Q: What does PBEsol give for Ba2SrCaS4 (P2/m)?
A: The vt (polycrystal) is 2.763 km s⁻¹ and the θD from elastic constants is 300.9 K.

Task: estimate the MACE-MPA-0 (machine-learned potential) result for LaNiSi2 (R-3m) (remark: without LO-TO splitting).
Answer: highest optical phonon frequency at Γ 315 cm-1

Task: estimate the r²SCAN result for In3GaP3As (Cm) (biaxial ε∥ = +2.4%, (001) plane).
Answer: volume per atom 25.6 A^3/atom

Task: estimate the r²SCAN result for FeCo2Ga (Fm-3m) (biaxial ε∥ = +1.6%, (001) plane).
Answer: lowest optical phonon frequency at Γ (imaginary shown as negative) 213.9 cm-1

Task: estimate the r²SCAN result for Al3As2Sb (Imm2) (biaxial ε∥ = +4.5%, (010) plane).
Answer: volume per atom 26.7 A^3/atom

Q: What does HSE06+BSE give for RbYSe2 (R-3m)?
A: The binding energy Eb of the lowest-energy direct exciton is 0.475 eV, the energy of the first bright exciton is 3.125 eV and the RI at 589 nm (incl. excitons) is 2.587.

Task: estimate the PBEsol result for GePtS3Se (C2/m).
Answer: volume per atom 20.3 A^3/atom

Task: estimate the HSE06 result for Cs4HgP2 (R-3m).
Answer: calculated band gap 1.35 eV